r2SCAN ΔSCF on r2SCAN+rVV10 geometries run on pristine Pd(111), Zn atom (in C2H5Zn; bonded to C, and to 3 Pd of the surface) of the adsorbed product of the step ZnEt2 → ZnEt* + Et*, θ = 0.95 nm⁻² (remark: not checked against measurements; the product may have lower forms) finished: core-level Zn 2p3/2 binding-energy shift (relative to Zn bonded to 2 C in gaseous ZnEt2, after adding the adsorbate-free surface's work function) = -2.42 eV, initial-state part of the Zn 2p3/2 shift (relative to Zn bonded to 2 C in gaseous ZnEt2, after adding the adsorbate-free surface's work function) = 0.58 eV, final-state (screening) part of the Zn 2p3/2 shift (relative to Zn bonded to 2 C in gaseous ZnEt2, after adding the adsorbate-free surface's work function) = -3.00 eV